First-principles data

According to r2SCAN+rVV10, the etch step (*Ge)SiCl3 → *GeCl + SiCl2(g) (SiCl2 leaving) on Ge(111), with one H on each top Ge atom (1.25 nm² cell) (remark: the saddle covers only part of the step) has a change in the cell's outward dipole (at the transition state, from the surface before the step) of -0.32 e Å, a Hirshfeld charge of the reacting Ge atom (at the transition state) of 0.09 e, a Hirshfeld charge of the reacting Si atom (at the transition state) of 0.18 e and a Hirshfeld charge of the reacting Cl atom (at the transition state) of -0.05 e.